First-principles data

Formula & Case & Method & Remark & Result \\
\hline
elementary step MoOCl4* → MoOCl3* + Cl* on Al-covered Mo(321) with 5.4 preadsorbed Al atoms per nm² & lateral cell area: 1.11 nm² & harmonic transition-state theory on r2SCAN+rVV10//rev-vdW-DF2 & the same calculation in rev-vdW-DF2 missed its lab check on clean surfaces' barriers; may be too fast, as any rise to the separated fragments isn't counted & reactive sticking coefficient at 300 °C (log10) 0.0 \\
hexagonal boron nitride & v_B-C_N pair, at the measured lattice, charge -1, spin 1/2, about C1 symmetry, nucleus: C with 2 B at 1.56 to 1.69 Å and 1 N at 1.59 Å, part of the defect and with the most spin & DD-PBE0 on HSE06 geometries & a lower, rearranged state exists & isotropic HFCC for ¹³C 75.5 MHz; b(¹³C) (where A∥ = a + 2b) 58.1 MHz; N↑ − N↓ in the atom's Voronoi cell 0.621 electrons \\